DFT results

## zincite (zinc(II) oxide), vacancy on the oxygen sublattice adjacent to copper replacing zinc, in its lowest form at each charge
HSE06 results
remark: it may have changed its form; not checked against measurements
(+1/-1) charge transition level above the VBM at -2% biaxial strain in the (001) plane: 1.787 eV

## HfZrO4 in Pc, interstitial N, an ordered alloy, in its lowest form at each charge
HSE06 results
remark: the same atoms are lower as another defect; it may have changed its form; not checked against measurements
(-1/-3) charge transition level above the VBM at -2% biaxial strain in the (001) plane: 3.432 eV